DFT results

Q: What does HSE06 on r2SCAN geometries give for an O atom (bonded to 2 In and 1 Ga; 3.68 Å from the defect) at interstitial H (charge -1; as a hydroxyl; nearest metals In at 2.6 Å, In at 2.6 Å, In at 2.6 Å, In at 2.8 Å and In at 3.1 Å) in amorphous oxide of In and Ga in the atomic ratio 3:1 (remark: such values missed their lab check; a learned potential made the glass; it may ionize in a larger cell; metals trap two of the electrons, and in HSE06 such forms are almost never as stable as charge +1; includes a lasting rearrangement of the glass)?
A: The C_Q(¹⁷O) is 5.04 MHz.

Q: What does harmonic transition-state theory on RPBE//rev-vdW-DF2 give for BH3(ads) → BH2(ads) + H(ads) on Mo(110) at a Cl precoverage of 8.9 nm⁻² (periodic surface cell of 1.12 square nanometres) (remark: the layer rearranges into a higher form than its reference, and a lower one may exist)?
A: The decadic logarithm of the forward rate coefficient in s⁻¹ at 200 °C is 10.4, the decadic logarithm of the forward rate coefficient in s⁻¹ at 300 °C is 10.8, the decadic logarithm of the forward rate coefficient in s⁻¹ at 400 °C is 11.1 and the log10 of the reverse rate constant in s⁻¹ at 300 °C, per site at unit coverages is 9.3.

Q: What does transition-state theory on PBE0-D3(BJ) on r2SCAN+rVV10 geometries give for one Ar atom in Si36F8O68 model of FSG (SiOF) containing 7 atom % F (remark: not checked against measurements; the glass is a bond-switching model; uncertain by an order of magnitude or more; a real film may be far more permeable)?
A: The base-10 logarithm of the dilute-gas permeability P in mol/(m s Pa) at 200 °C, median across 5 cells is -22.3, the base-10 logarithm of the dilute-gas permeability P in mol/(m s Pa) at 400 °C, median across 5 cells is -19.8 and the base-10 logarithm of the dilute-gas permeability P in mol/(m s Pa) at 900 °C, median across 5 cells is -17.3.

Q: What does r2SCAN+rVV10 give for a Cl atom (in Cl2HSi; bonded to Si; one of 2 alike) of the adsorbed product of the step O-H* + SiHCl3 → O-SiHCl2* + HCl on SiO2 (amorphous, 4.1 surface OH per nm²) (at a coverage of 0.69/nm²) (remark: one small patch, and a learned potential made the glass; the surface is metastable, as it has a lower form; the product may have lower forms)?
A: The r(Cl-Si) is 2.03 Å and the height above the topmost non-hydrogen atom of the adsorbate-free surface is 1.7 Å.

Q: What does DFT-r2SCAN give for an In atom (bonded to 5 O; to 6 O without the defect; 2.56 Å from the defect) at an O vacancy (charge 0; the missing O was bonded to 2 In, 1 Ga and 1 Zn; nearest metals Zn at 1.5 Å, In at 1.9 Å, Ga at 2.5 Å, In at 2.6 Å and Zn at 3.1 Å) in amorphous In-Ga-Zn-O (In:Ga:Zn = 2:1:2) (remark: such values missed their lab check, which had only other elements; a learned potential made the glass)?
A: The C_Q (e²qQ/h) of ¹¹⁵In is 165 MHz and the quadrupole asymmetry parameter η is 0.53.

Q: What does DFT-r2SCAN give for Ga_In near the a-HfO2/a-In2O3 interface (d_int = 3.1 Å (in a-In2O3, from interface #1)) (remark: one site in one model; a metastable level in HSE06; the glass itself may hold the carrier; the same calculation in HSE06 missed its lab check)?
A: The +2/+1 trap level above the valence band edge of amorphous In2O3 is 1.11 eV and the +1/0 trap level above the valence band edge of amorphous In2O3 is 0.44 eV.

Task: estimate the HSE06 (partly with r2SCAN force constants) + T-matrix and Boltzmann transport result for the point defect Ca_Ga in hexagonal GaN (1E20 defects/cc, defect charge -1, free-carrier scattering off) (remark: the same calculation in r2SCAN missed its lab check on dopants that give free carriers).
Answer: mode-averaged phonon scattering rate at 1 THz due solely to defect-induced mass disorder 0.0077 ns⁻¹, mode-averaged phonon scattering rate at 1.5 THz due solely to defect-induced mass disorder 0.039 ns⁻¹, mode-averaged phonon scattering rate at 2 THz due solely to defect-induced mass disorder 0.12 ns⁻¹, mode-averaged phonon scattering rate at 3 THz due solely to defect-induced mass disorder 0.66 ns⁻¹, mode-averaged phonon scattering rate at 4 THz due solely to defect-induced mass disorder 2.6 ns⁻¹ and mode-averaged phonon scattering rate at 6 THz due solely to defect-induced mass disorder 22 ns⁻¹

Q: What does DD-r2SCAN give for the point defect Zr_Al in wurtzite AlN in P63mc, no. 186 (energetically preferred configuration in each charge state) (remark: not checked against measurements)?
A: The relaxation volume ΔV_rel of the +1 charge state, Fermi energy at the valence band edge is 8.5 Å^3, the Ω_rel for q = +1 with E_F at the conduction-band minimum is 15.5 Å^3, the linear strain dependence of the formation energy under in-plane biaxial tension on (001), defect charge +1, Fermi level pinned at the valence band edge is -130 meV/% and the strain derivative of the defect formation energy under uniaxial tension along [100], charge state +1, Fermi level at the VBM is -46 meV/%.

Q: What does r2SCAN+rVV10 give for CaTiO3 (perovskite, 8 f.u. cell, 2 Y in place of Ca, 2 Al in place of Ti) (single SQS, zero stress, space group P1) (remark: not checked against measurements)?
A: The fraction of O character at the top of the valence band is 0.93 and the CBM Ti fraction is 0.94.

Q: What does r2SCAN+rVV10 give for an antiparallel-stacked ZrSe2 bilayer in the AbC AcB configuration (anion sites in capitals, lowest plane first, at a biaxial strain of +2%) (remark: not checked against measurements)?
A: The valence band maximum at the Γ point with respect to the top-surface vacuum level is -6.109 eV, the layer 1 contribution to the VBM (layers counted from the bottom) is 71 %, the layer 2 contribution to the VBM (layers counted from the bottom) is 29 %, the CBM at M vs. vacuum (top surface) is -5.103 eV, the fraction of the CBM probability density in layer 1 from the bottom is 6 % and the fraction of the CBM probability density in layer 2 from the bottom is 94 %.

Task: estimate the rev-vdW-DF2 result for a bilayer of H-WSTe (Te-W-S from the bottom) on MoSe2 in AbA AbA stacking (registry given bottom first, anions in caps, strained to a shared lattice constant a) (remark: not checked against measurements).
Answer: ΔV (top vacuum − bottom vacuum) -1287.6 mV

Task: estimate the HSE06 on r2SCAN geometries result for an O atom (bonded to 3 In and 1 Ga; 2.87 Å from the defect) at interstitial H (charge -1; as a hydroxyl; nearest metals Ga at 2.2 Å, In at 2.6 Å, In at 2.6 Å, Zn at 2.9 Å and In at 3.4 Å) in a-InGaZnO4 cooled at a rate of 270 × 10¹² K/s (remark: such values missed their lab check; a learned potential made the glass; it may ionize in a larger cell; metals trap two of the electrons, and in HSE06 such forms are almost never as stable as charge +1).
Answer: C_Q(¹⁷O) -2.09 MHz

Task: estimate the DFT-r2SCAN result for interstitial Al in amorphous CaMgSi2O6 (mean of per-cell minimum-energy sites) (remark: not checked against measurements; a learned potential made the glass; charge or spin leaves the guest in some cells).
Answer: (+/0) thermodynamic transition level above the valence band edge 4.07 eV

Q: What does rev-vdW-DF2 give for adsorbed CH4 on Si–Ti-terminated C54-TiSi2(131) (lattice constants ordered a < b < c)?
A: The shortest interfacial C–Ti bond, adsorbate C to surface Ti is 2.61 Å and the r_max(C–H), adsorbate-internal bonds is 1.11 Å.

Q: What does ωB97M-V/SMD//B3LYP-D4 with 12 explicit outer waters give for the aqueous species RhCl2(H2O)4⁺ (octahedral, spin multiplicity 1)?
A: The combined IAO charge of all outer-sphere H2O molecules is 0.55 e.

Q: What does rev-vdW-DF2//r2SCAN+rVV10 give for the etch step (*Si)2(*SiCl)SiCl + HF(g) → (*Si)2SiClF + *SiHCl (HF breaking the Si-Si dimer bond) on Cl-terminated Si(100)-(2×1) (one Cl per dimer atom) (lateral cell size: 1.18 nm²) (remark: not checked against measurements)?
A: The E_ads = E(surface + reactant) − E(surface) − E(reactant) is -0.14 eV and the energy change on forming the product from the separated reactants is -0.47 eV.

Q: What does PBE0-D3(BJ) give for the gas-phase reaction ZrH4 + H2S → ZrH3(SH) + H2 (remark: not checked against measurements; the reactants first form a complex; the barrier from the reactants' complex may be much higher)?
A: The Δ‡H (one step, 298 K, from separated reactants) is -37.9 kJ mol⁻¹ and the activation entropy at 298 K and 1 bar for a single step, relative to separated reactants is -112 J/(mol K).

Q: What does DD-PBE0 on HSE06 geometries give for Sn on Al's site in alpha-Al2O3 in R-3c (charge 0, spin 1/2, about C3 symmetry, nucleus: Al with 6 O at 1.85 to 1.97 Å, 3.67 Å from the atom with the most spin, mean of 3 alike) (remark: this charge is never the stable one)?
A: The aluminum-27 nuclear quadrupole coupling eQV_zz/h is 2.32 MHz and the site spin magnetisation (Voronoi-cell integration) is 0.001 electrons.

Q: What does RPBE//rev-vdW-DF2 give for the reaction Ru(chd)* → Ru* + chd* on Al-terminated RuAl(100) (chd: 1,3-cyclohexadiene) (remark: this method puts whole depositions too far uphill)?
A: The reaction energy with each species adsorbed separately is 0.86 eV.

Q: What does PBEsol on r2SCAN geometries give for Ru on C's site in TaC in Fm-3m (remark: not checked against measurements)?
A: The solution energy of Ru relative to bulk Ru and diamond is 5.57 eV.

Task: estimate the r2SCAN-D4//PBE0-D3(BJ) result for the gas-phase reaction Ir(acac)3 + NH3 → Ir(NH2)(acac)2 + Hacac (acac: acetylacetonato) (remark: not checked against measurements).
Answer: ΔrH(298 K) 134.5 kJ mol⁻¹

Task: estimate the transition-state theory on HSE06-D3(BJ)//r2SCAN+rVV10 result for the reaction H* + H* → H2(g) (recombinative desorption) at facing atoms of two dimer rows (Si-H and Ge-H) on Si(001)-(2×1), bare except at the reaction site (2.36 nm² simulation cell) (remark: r2SCAN+rVV10 missed its lab check on barriers; a bare dimer is flat rather than buckled in some state; a spin crossing wasn't calculated; a state with two lone dangling bonds may have a lower, spin-polarized form).
Answer: log10(k/s⁻¹) at 400 °C -2.8, log10(k/s⁻¹) at 600 °C 1.0, log10(k/s⁻¹) at 800 °C 3.3 and log10(k/s⁻¹) at 1000 °C 5.0

Task: estimate the scalar-relativistic CCSD(T) result for a neutral Kr atom interacting with a neutral Sn atom in vacuum (lowest electronic state found, relative to the separated-atom limit) (remark: not checked against measurements).
Answer: V(r = 2.6 Å) 0.555 eV, V(r = 2.8 Å) 0.212 eV, V(r = 3 Å) 0.051 eV and V(r = 3.25 Å) -0.028 eV

Q: What does DFT-r2SCAN give for interstitial hydrogen in amorphous indium gallium zinc oxide (In:Ga:Zn = 3:1:2) (H in a hydroxyl, charge state q = -1, hydroxyl O attached to Zn at 1.94 Å and to In at 2.13 Å, next O 1.51 Å from this H) (remark: a learned potential made the glass; this method's wavenumbers just missed their lab check)?
A: The harmonic vibrational frequency of the O-H stretch is 2550 cm^-1, the r(O–H) is 1.023 Å and the Q_B(H) is 0.62 e.